Formula, Case, Functional, Remark, Result
amorphous In-Zn oxide (In:Zn = 1:2), "Zn atom (bonded to 4 O at 1.92 to 2.11 Å) (the lower in coupling of 2 such), defect-free, quenched sample 1", r2SCAN with semicore states, "such values missed their lab check; a learned potential made the glass; the sign means little, as η is near 1", ⁶⁷Zn quadrupole coupling constant (C_Q) 22.5 MHz
"Ti(NMe2)4 adsorbed on Ru(0001), with a quarter layer of O in hcp hollows (2×2)", "molecular adsorption, coverage 0.99 nm⁻²", vdW-DF2, not checked against measurements, "energy of adsorption, negative when adsorption is favorable -1.18 eV"